Simulation summary

We ran revPBE+SOC on Ta₃AlC₂ MAX phase and found that its N(E) within ~0.4 eV of EF is 0.206 states/eV per atom.